First-principles data

1. monoclinic HfO2 (P21/c), Ba on Hf's site, charge -1, spin 1/2, about C1 symmetry, nucleus: Ba with 8 O at 2.38 to 3.27 Å, part of the defect, 4.43 Å from the atom with the most spin: HSE06 (remark: this charge is never the stable one; the isotropic part lacks core polarization) isotropic ¹³⁷Ba hyperfine coupling a 87.9 MHz, anisotropic ¹³⁷Ba hyperfine parameter b (A∥ = a + 2b) 28.0 MHz